Calculated properties

When the (001) calcium molybdate surface [I4<sub>1</sub>/a] (13.8-Å-thick slab) is calculated with DFT (PBE), the electron affinity χ is 3.85 eV.
When the (111) germanium surface (H-capped slab of thickness 10.0 Å) is calculated with DFT (LDA), the electron affinity χ is 3.37 eV.
When the (0001) α-quartz germania surface [P3<sub>2</sub>21] (5.7-Å-thick slab) is calculated with HSE06@PBE, the electron affinity χ is 5.68 eV.
We ran PBE+D3(BJ) on an atomically thin sheet of Janus SnSSe [P3m1] (1 monolayer) (remark: doubtful) and found that its electron affinity χ is 5.05 eV.
When the (100) LiBiSeTe surface [Pmn2<sub>1</sub>] (6.7-Å-thick slab) is calculated with DFT (r2SCAN), the electron affinity χ is 4.33 eV.
When the (100) Ga<sub>5</sub>P<sub>2</sub>As<sub>3</sub> surface [Imm2] (3.9-Å-thick slab) is calculated with DFT (PBEsol), the electron affinity χ is 3.72 eV.
When an atomically thin sheet of Si<sub>3</sub>H [P-3m1] (1 monolayer) is calculated with DFT (LDA), the electron affinity χ is 3.97 eV.
When the (11-20) HfZr<sub>2</sub>S<sub>6</sub> surface [P-3m1] (9.4-Å-thick slab) is calculated with DFT (LDA), the electron affinity χ is 5.09 eV.